Computed values

1. alpha-cristobalite SiO$_{2}$ (101) surface carrying 4.9 × 10¹⁴ single silanols/cm², gain peak (mostly the symmetric C-H stretch of CH3 bonded to Si) in the infrared difference spectrum (after less before, reacting groups only, field normal to the surface, 20 cm-1 line width) of the step O-H* + SiMe3(NEt2) → O-SiMe2(NEt2)* + CH4, 1.6 nm² cell: r²SCAN+rVV10 (remark: not checked against measurements; the product may have lower forms) IR intensity gain per cell, expressed as a single line of equal peak height 19 km/mol